compound & case & functional & mean Bader charge of Ta [e] & mean Bader charge of Zr [e] & mean Bader charge of Ca [e] & mean Bader charge of O [e] \\
\hline
monoclinic (P21/c) ZrO2 with Ca on 3.12% of the cation sites and Ta on 6.25% of the cation sites & stress-free, one quasi-random Zr29Ta2CaO64 cell & r²SCAN+rVV10 & 3.04 & 2.68 & 1.58 & -1.33 \\